Computed values

LaAlH$_6$ (Fm-3m, no. 225) was studied in GW (G₀W₀@HSE06), where its calculated lowest direct bandgap equals 5.211 eV.
Within LDA, BaCaS2 (R-3m) is found to have a calculated lowest direct bandgap of 2.192 eV.
Sc$_4$GaN$_5$ (R-3m, no. 166) was studied in WC, where its calculated lowest direct bandgap equals 1.285 eV.
Within vdW-DF-C09, magnesium oxide (R3m, no. 160) is found to have a calculated lowest direct bandgap of 3.402 eV. Experiment gives MgO (cubic, Fm-3m) a band gap of 7.5 eV.